crystal	space group	case	theory	remark	formation energy [eV]
orthorhombic CdPb5S3Se3	Pmm2	neutral native cadmium interstitial (Cd_i), pure-element reservoirs, 24-atom supercell	PET-OMAD-S (machine-learned potential)	-	1.44
trigonal Ga2InTeSe2	P3m1	neutral gallium vacancy (V_Ga) (next to 1 In and 3 Te), pure-element reservoirs, 48-atom supercell	r2SCAN+D4	doubtful: it includes the strain energy of another functional's geometry	2.25
orthorhombic Zn7CdSe2Te6	Pmm2	neutral zinc vacancy (V_Zn) (site 2 of 5), pure-element reservoirs, 32-atom supercell	vdW-DF-C09	doubtful: it includes the strain energy of another functional's geometry	1.76
monoclinic Ta2Hf3S2Se8	Cm	neutral tantalum vacancy (V_Ta) (next to 1 S and 5 Se), pure-element reservoirs, 30-atom supercell	r2SCAN+rVV10	doubtful: it includes the strain energy of another functional's geometry	3.52
rhombohedral Zn7Se5Te2	R3m	neutral lithium interstitial (Li_i), pure-element reservoirs, 42-atom supercell	mBEEF	doubtful: it includes the strain energy of another functional's geometry	0.72
Mg7In	C2/m	neutral In-on-Mg antisite (next to 2 In and 10 Mg), 32-atom cell, Mg-rich	r2SCAN+SOC	doubtful: it includes the strain energy of another functional's geometry	0.14
triclinic Ge2SbS3	P-1	neutral sulfur vacancy (V_S) (next to 1 Ge and 2 Sb), pure-element reservoirs, 36-atom supercell	rVV10	-	1.53
hexagonal CuPdSr2As2	P-6m2	neutral arsenic-on-copper antisite defect (As_Cu), pure-element reservoirs, 24-atom supercell	HSE	doubtful: it includes the strain energy of another functional's geometry	0.53